First-principles data

When L21 Co2ZrAl (element: H) is calculated with r2SCAN, the average binding energy Eb of H inserted into the lattice voids is 0.00 eV, the ΔV/V0 on H insertion is 4.6 % and the number of H atoms inserted per formula unit is 1.